Computed values

With DFT (PBEsol), we obtain for the Zn solute atom at the (111) surface of cubic Cu [Fm-3m] (unreconstructed, with the A step (close-packed, with a square microfacet), on the vicinal (557) surface with terraces 12.4 Å wide, one Zn per 7.6 Å of step, with Zn attached to the step as an adatom) (remark: converged only to about 0.04 eV) a ΔΦ relative to the clean surface of -0.08 eV.
Calculations on the solute Sn on the (111) surface of Ir [Fm-3m] (unreconstructed, with the B step (close-packed, with a triangular microfacet), on the vicinal (332) surface with terraces 12.5 Å wide, one Sn per 8.1 Å of step, with Sn attached to the step as an adatom) with DFT (PBEsol) (remark: converged only to about 0.04 eV) yield a ΔΦ relative to the clean surface of -0.17 eV.